Simulation summary

a Rb3CoH6(110) slab (Fm-3m) (film 11.9 angstroms in thickness) was studied in HISS+SOC, where its electron affinity equals 1.24 eV. a Ta4TiC5(010) slab (Immm) (film 8.8 angstroms in thickness) was studied in N12, where its DOS near EF (about ±0.2 eV) equals 0.322 states/eV per atom. Within vdW-DF2, the (001) surface of Au6CuAl2 (Fmmm) (6.2 Å film) is found to have an E_vac − EF of 4.67 eV. Ti5IrGa2 (I4/mmm) was studied in PBEsol, where its DOS near EF (about ±0.4 eV) equals 0.826 states/eV per atom.